CsAuO in No. 63, (100) facet, 5.8 Å film by MACE-MPA-0 (machine-learned potential) -> surface energy 0.18 J/m²
MgZnSSe in No. 156, (11-20) facet, 6.1 Å film by PET-OMat-S (machine-learned potential) -> surface energy 0.42 J/m²
HgMg3S2Se2 in No. 156, (11-20) facet, 10.4 Å film by DFT-LDA (remark: doubtful: it includes the strain energy of another functional's geometry) -> surface energy 0.51 J/m²
AlCu in No. 166, (11-20) facet, 5.6 Å film by DFT-LDA (remark: doubtful: it includes the strain energy of another functional's geometry) -> surface energy 1.59 J/m²
Al3As2Sb in I-4m2, (100) surface, 8.3 Å film by rSCAN (remark: doubtful: it includes the strain energy of another functional's geometry) -> surface energy 0.73 J/m²
rutile WO2 in No. 136, (100) facet, 10.0 Å film by PET-OMAD-S (machine-learned potential) -> surface energy 1.66 J/m²
Zn3SeTe2 in No. 156, (11-20) facet, 8.5 Å film by Stillinger-Weber (force field) -> surface energy 0.75 J/m²
RhCo2 in Immm, (010) surface, 9.0 Å film by DFT (PBE) -> surface energy 2.31 J/m²
Hf2NbN3 in No. 71, (001) facet, 4.7 Å film by revPBE (remark: doubtful: it includes the strain energy of another functional's geometry) -> surface energy 2.59 J/m²
Al2B3As5 in No. 160, (11-20) facet, 5.4 Å film by PBE+D3(BJ) (remark: doubtful: it includes the strain energy of another functional's geometry) -> surface energy 0.99 J/m²
TaW in No. 65, (100) facet, 6.5 Å film by SevenNet-0 (machine-learned potential) -> surface energy 3.45 J/m²
Ga2AlP3 in No. 156, (11-20) facet, 5.8 Å film by DFT (PBE) -> surface energy 0.85 J/m²